Simulation summary

* NO/Ir(111), clean surface, coverage 0.98 per nm², intact: rev-vdW-DF2 shortest adsorbate–surface N–Ir distance 2.07 Å